DFT results

DFT-HSE06 gives oxygen vacancy in amorphous In–Sn–Zn–O (In:Sn:Zn = 4:1:1) (remark: a learned potential made the glass; not checked against measurements; the RPA puts such levels lower in energy; some of its traps are shallow in r2SCAN, and may ionise in a larger cell; leaves out sites that trap nothing; at some sites another trap is over 1 eV lower) a standard deviation over sites of the transition level (+2/0) of 0.43 eV, a standard deviation over sites of the transition level (+2/0, after any downhill hop at each charge) of 0.38 eV and a standard deviation over sites of the transition level (+2/0, with both charges kept at one site) of 0.31 eV.

HISS predicts that oxygen vacancy in amorphous In–Ga–Sn–O (In:Ga:Sn = 1:1:1) (remark: a learned potential made the glass; not checked against measurements; some of its traps are shallow in r2SCAN, and may ionise in a larger cell) has a standard deviation over sites of the transition level (+2/0) of 0.52 eV, a standard deviation over sites of the transition level (+2/0, after any downhill hop at each charge) of 0.47 eV and a standard deviation over sites of the transition level (+2/0, with both charges kept at one site) of 0.37 eV.

DD-PBE0 predicts that a V_O+2H complex in a-InGaO (In:Ga = 1:5) (remark: a learned potential made the glass; not checked against measurements) has a standard deviation over sites of the transition level (+2/0) of 0.20 eV.

DFT-r2SCAN predicts that interstitial H in amorphous In-Al-Zn oxide (In:Al:Zn = 3:1:2) (remark: a learned potential made the glass; not checked against measurements; the RPA puts such levels lower in energy; some of its traps are shallow in r2SCAN, and may ionise in a larger cell) has a standard deviation over sites of the transition level (+1/-1) of 0.20 eV and a standard deviation over sites of the transition level (+1/-1, after any downhill hop at each charge) of 0.17 eV.

HSE06 (relaxed in HSE06) gives hydrogen interstitial defect in amorphous In-Sn-Zn oxide of metal composition In:Sn:Zn = 1:1:1 (remark: a learned potential made the glass; not checked against measurements; the RPA puts such levels lower in energy) a standard deviation over sites of the transition level (+1/-1, counting only the hydride at -1) of 0.25 eV.

HISS predicts that O-vacancy defect in an a-Sn-Zn-O film composition of Sn:Zn = 2:1 (atomic) (remark: a learned potential made the glass; not checked against measurements; some of its traps are shallow in r2SCAN, and may ionise in a larger cell) has a standard deviation over sites of the transition level (+2/0) of 0.49 eV, a standard deviation over sites of the transition level (+2/0, after any downhill hop at each charge) of 0.49 eV and a standard deviation over sites of the transition level (+2/0, with both charges kept at one site) of 0.31 eV.

DFT-r2SCAN predicts that interstitial hydrogen in amorphous indium tin oxide (In:Sn = 5:1) (remark: a learned potential made the glass; not checked against measurements; the RPA puts such levels lower in energy; some of its traps are shallow in r2SCAN, and may ionise in a larger cell) has a standard deviation over sites of the transition level (+1/-1) of 0.30 eV and a standard deviation over sites of the transition level (+1/-1, after any downhill hop at each charge) of 0.31 eV.

DD-PBE0 predicts that the F_O defect in a-Ga-Zn-O (Ga/Zn = 1/2) (remark: a learned potential made the glass; not checked against measurements; some of its traps are shallow in r2SCAN, and may ionise in a larger cell) has a standard deviation over sites of the transition level (+1/-1) of 0.28 eV.

DFT-r2SCAN predicts that oxygen vacancy in amorphous In–Mg–Zn–O (In:Mg:Zn = 3:1:2) (remark: a learned potential made the glass; not checked against measurements; the RPA puts such levels lower in energy; leaves out sites that trap nothing; some of its traps are shallow in r2SCAN, and may ionise in a larger cell) has a standard deviation over sites of the transition level (+2/0) of 0.28 eV, a standard deviation over sites of the transition level (+2/0, after any downhill hop at each charge) of 0.15 eV and a standard deviation over sites of the transition level (+2/0, with both charges kept at one site) of 0.22 eV.

HSE06 (relaxed in HSE06) gives interstitial hydrogen in amorphous indium aluminum oxide (In:Al = 2:1) (remark: a learned potential made the glass; not checked against measurements; the RPA puts such levels lower in energy; some of its traps are shallow in r2SCAN, and may ionise in a larger cell) a standard deviation over sites of the transition level (+1/-1) of 0.23 eV and a standard deviation over sites of the transition level (+1/-1, after any downhill hop at each charge) of 0.22 eV.

HSE06 (relaxed in HSE06) predicts that interstitial O in amorphous In-Ga-Zn oxide (In:Ga:Zn = 10:1:1) (remark: a learned potential made the glass; not checked against measurements, and a related check on crystals missed) has a standard deviation over sites of the transition level (0/-2) of 0.19 eV and a standard deviation over sites of the transition level above valence band (0/-2) of 0.17 eV.

DFT-r2SCAN predicts that the F_O defect in amorphous Ga2O3 (remark: a learned potential made the glass; not checked against measurements) has a standard deviation over sites of the transition level (+1/-1) of 0.18 eV.

DFT-r2SCAN predicts that an O vacancy holding one H in amorphous Sn-Zn oxide (Sn:Zn = 1:1) (remark: a learned potential made the glass; not checked against measurements; the RPA puts such levels lower in energy; some of its traps are shallow in r2SCAN, and may ionise in a larger cell) has a standard deviation over sites of the transition level (+1/-1) of 0.35 eV and a standard deviation over sites of the transition level (+1/-1, after any downhill hop at each charge) of 0.25 eV.

HISS gives oxygen interstitial in low-density a-InGaZnO4 with a density of 5.53 g cm⁻³ (remark: a learned potential made the glass; not checked against measurements, and a related check on crystals missed) a standard deviation over sites of the transition level (0/-2) of 0.28 eV and a standard deviation over sites of the transition level above valence band (0/-2) of 0.33 eV.

DFT-r2SCAN predicts that interstitial hydrogen in amorphous indium niobium oxide (In:Nb = 5:1) (remark: a learned potential made the glass; not checked against measurements; the RPA puts such levels lower in energy; single trapped electrons weren't searched, and may be lower in hybrids) has a standard deviation over sites of the transition level (+1/-1, counting only the hydride at -1) of 0.16 eV.

DD-PBE0 predicts that O-vacancy defect in an a-In-Sc-O film composition of In:Sc = 5:1 (atomic) (remark: a learned potential made the glass; not checked against measurements; leaves out sites that trap nothing; at some sites another trap is over 1 eV lower) has a standard deviation over sites of the transition level (+2/0) of 0.50 eV, a standard deviation over sites of the transition level (+2/0, after any downhill hop at each charge) of 0.35 eV and a standard deviation over sites of the transition level (+2/0, with both charges kept at one site) of 0.30 eV.